Simulation summary

Q: What does r²SCAN give for AlIn intermetallic (space group P4/mmm) (remark: doubtful: the cell and its end members may not have kept one structure)?
A: The mixing energy relative to Al and In in the Fm-3m structure is 204.1 meV per atom.

Task: estimate the MACE-MPA-0 (machine-learned potential) result for Al3In intermetallic (space group Pm-3m).
Answer: mixing energy relative to Al and In in the Fm-3m structure 145.5 meV per atom